Computed values

HfTiSe₂Te₂ (space group Pm, #6), +1.5% biaxial strain in the (100) plane by rVV10 → density of states within about 0.2 eV of the Fermi level 0.369 states/eV per atom, energy relative to the unstrained cell 3.427 meV/atom, mean in-plane stress, positive in tension 1.417 GPa
RbMgP3O6 (space group R3) by PBEsol → mean electron effective mass 1.19 m_e